Within r2SCAN+SOC, Ba4Ga2O (P21/m) is found to have a density of states within about 0.4 eV of the Fermi level of 0.710 states/eV per atom.
Within r2SCAN+SOC, platinum at the gold position (Pt$_{\mathrm{Au}}$) (next to 10 Au and 2 Ni) in Au$_{7}$Ni (Fm-3m, no. 225) (1 of 28 replaced) (remark: doubtful) is found to have a density of states within about 0.4 eV of the Fermi level of 0.502 states/eV per atom.